First-principles data

Calculations on AuSi₂SrZn (I4̄m2, tetragonal) with OFR2 yield a V/N of 18.9 A^3/atom.
Calculations on Ge₂Hf (Fddd, orthorhombic) (keeping the TiGe₂ lattice) with r2SCAN yield an average nearest-neighbor distance ⟨dNN⟩ of 2.610 angstrom and an average Hf-site bond length (10 nearest neighbors) of 2.790 angstrom.
Calculations on face-centered cubic Ag ([111] axis strained uniaxially by -0.8%) with PBEsol yield an electronic density of states near the Fermi level (within about 0.2 eV) of 0.262 states/eV per atom, a Fermi velocity averaged over the Fermi surface of 14.20 10⁵ m/s, a ħω_p (directional average) of 9.202 eV, a ħω_p,ab of 9.190 eV, an ωp ∥ c of 9.226 eV and a ρ × λ (directional average) of 8.368 10⁻¹⁶ Ω m². When unstrained Ag (Fm-3m) is measured, the plasma energy is 9.2 eV (Drude fit with constant interband permittivity), the plasma energy is 9 eV (approximate, Drude plasma energy) and the plasma energy is 9 eV.
With AM05, we obtain for B₂PdTi₂ (Cmmm, orthorhombic) an electronic density of states near the Fermi level (within about 0.2 eV) of 0.561 states/eV per atom.